Simulation summary

LaIrGeN(100) in P4/nmm, No. 129, t_film = 8.1 Å by PBEsol => WF 3.4 eV
Mg3BN3 in P4/mmm, No. 123, substitutional silver impurity at the magnesium site (4-fold site), 1 out of 24 by PET-OMat-S (machine-learned potential) => substitution energy E_sub 2.5 eV